Simulation summary

| Formula | Space group | Theory | Nearest neighbours (La–Ge) [Å] | Nearest neighbours (In–In) [Å] | Nearest neighbours (La–In) [Å] |
|---|---|---|---|---|---|
| La11In6Ge4 | I4/mmm, No. 139 | DFT (r2SCAN) | 2.98 | 3.08 | 3.30 |